Simulation summary

| Formula | Space group | Case | Method | Remark | Result | observed |
|---|---|---|---|---|---|---|
| InGa3Al2N6 | P3m1 | - | GGA-PBEsol | - | directionally averaged hole effective mass (harmonic mean) 0.577 mₑ | - |
| Ga2Al2SbPAs2 | Aem2 | -4.5% biaxial strain in the (010) plane | r2SCAN meta-GGA | - | directionally averaged hole effective mass (harmonic mean) 0.196 mₑ; elastic strain energy 49.07 meV/atom; half-trace of the in-plane stress tensor (compression negative) -7.547 GPa | - |
| In5Cl9 | R-3c | at 6 GPa | GGA-PBEsol | doubtful | directionally averaged hole effective mass (harmonic mean) 1.424 mₑ | - |
| tetragonal InLiO2 | - | +3% biaxial strain in the (001) plane | GGA-PBEsol | doubtful | directionally averaged hole effective mass (harmonic mean) 1.333 mₑ | - |
| ordered W0.5Mo0.5O3 | P4/n | - | TPSS | doubtful | directionally averaged hole effective mass (harmonic mean) 1.792 mₑ | - |
| In2Al3P2As3 | R3m | -1% biaxial strain in the (11-20) plane | GGA-PBEsol | - | directionally averaged hole effective mass (harmonic mean) 0.226 mₑ; elastic strain energy 2.098 meV/atom; half-trace of the in-plane stress tensor (compression negative) -1.397 GPa | - |
| Nowotny–Juza ZnLiP | - | +1% biaxial strain in the (001) plane | mBJ | - | directionally averaged hole effective mass (harmonic mean) 0.309 mₑ | - |
| GeSc2Se2Te2 | Imm2 | -2.4% uniaxial strain along [001] | GGA-PBE | - | directionally averaged hole effective mass (harmonic mean) 0.268 mₑ; elastic strain energy 5.148 meV/atom; uniaxial normal stress (compression negative) -2.771 GPa | - |
| AgAl5Se8 | F-43m | - | PBE+D3 | - | directionally averaged hole effective mass (harmonic mean) 0.738 mₑ | - |
| WMoNa4O8 | F-43m | -1.2% uniaxial strain along [110] | optB88-vdW | doubtful | directionally averaged hole effective mass (harmonic mean) 4.093 mₑ | - |
| Cd4Zn2Se3Te3 | Cm | -2.4% uniaxial strain along [010] | GGA-PBE | - | directionally averaged hole effective mass (harmonic mean) 0.141 mₑ; elastic strain energy 2.745 meV/atom; uniaxial normal stress (compression negative) -1.122 GPa | - |
| 24R-SiC | R3m | +3% biaxial strain in the (0001) plane, other dimensions held | mBJ | - | directionally averaged hole effective mass (harmonic mean) 0.525 mₑ | unstrained SiC (4H, P63mc): hole mass 1 m_e (density-of-states) |